First-principles data

According to Boltzmann equation in r²SCAN, with Cd's mass set to 65.4, ordered Cd0.2Zn0.8S (#160) (temperature: 300, mass of: Cd, mass: 65.4) has an average lattice thermal conductivity at 300 K (BTE, r2SCAN) with the atomic mass of one element changed of 14.46 W m⁻¹ K⁻¹, a largest principal value of the r2SCAN BTE lattice thermal conductivity tensor at 300 K with the mass of one element artificially altered of 15.36 W m⁻¹ K⁻¹, a lattice thermal conductivity along the least conductive direction at 300 K (BTE, r2SCAN, one element's atomic mass modified) of 12.65 W m⁻¹ K⁻¹, a lattice thermal conductivity anisotropy κ_max/κ_min at 300 K with one element's mass changed (BTE, r2SCAN) of 1.21, an orientationally averaged lattice thermal conductivity κl at 300 K with monoisotopic elements and mass substitution on one species (Peierls–Boltzmann equation, r2SCAN) of 15.35 W m⁻¹ K⁻¹ and a mean phonon Γ/ω at 300 K (r2SCAN BTE, atomic mass of one species altered) of 1.92 %.

At the PBEsol level, Cs3Bi2V2O8(AsO4) (C2/c) shows a shear modulus μ of 24 GPa and an E-modulus of 59 GPa.

According to r²SCAN+rVV10, ZnCuSc2 (#225) has a shear modulus μ of 48 GPa and an E-modulus of 123 GPa.

At the r2SCAN level, PtCo3Fe8 (#139) shows an E_f of -0.17 eV atom⁻¹.

According to r2SCAN, Ir6Ba7O19 (#12) has a maximum atomic magnetic moment μ_max of 0.28 μ_B, a saturation magnetic polarisation Js of 0.00 T and an energy of the lowest non-ferromagnetic order relative to the ferromagnetic state of -7 meV per magnetic atom.

At the r²SCANh level, WYN3 (#33) shows an electronic dielectric constant of 9.99, a min ω_opt(Γ) of 83 cm^-1 and a highest phonon frequency at Γ with the non-analytical term correction of 991 cm^-1.

According to r²SCAN+rVV10, the (010) surface of AlGe3O8 (Cmmm) has a surface energy per unit area of 1.42 J/m2.

At the an independent-particle absorption spectrum (r²SCAN+U) level, CuBa2O3 (#12) shows a theoretical maximum solar cell efficiency for a film 100 nm thick of 16.7 %.